First-principles data

A vacancy of Sn in α-SnO in P4/nmm (charge -2) was studied in r2SCAN (remark: such values missed their lab check), where its initial-state O 1s core-level binding-energy shift relative to the perfect crystal, averaged over 4 atoms 2.5 Å from the defect center equals -0.97 eV.
Within r2SCAN, Zn-site Hg in ZnO (q = 0) (remark: such values missed their lab check) is found to have an initial-state O 1s core-level binding-energy shift relative to the perfect crystal, averaged over 4 atoms 2.2 Å from the defect center of 0.03 eV, an initial-state O 1s core-level shift ΔE_B with respect to the perfect crystal for the atom at 3.2 Å from the defect centre of 0.12 eV and an initial-state O 1s core-level binding-energy shift relative to the perfect crystal, averaged over 6 atoms 3.8 Å from the defect center of 0.07 eV.